Calculations on ordered Sc0.5In0.5N in R3m with DFT (PBEsol) yield an elastic Debye temperature of 410.6 K.

Calculations on Ti2CAs in R3m with HSE03 (remark: doubtful: it includes the strain energy of another functional's geometry) yield an energy relative to the P63/mmc structure of 59.37 meV/atom.